Simulation summary

With r2SCAN, we obtain for Mg impurity at the bcc W Σ5 (310)[001] symmetric tilt GB (substitutional (W replaced), solute loading 6.3 atoms per nm²) (remark: the solute changed the boundary's structure) a shortest Mg-W distance of 2.80 Å, a shortest Mg-Mg distance of 3.17 Å, a Bader charge of the Mg solute of 1.55 e and an expansion normal to the boundary, relative to the clean one of 0.12 Å.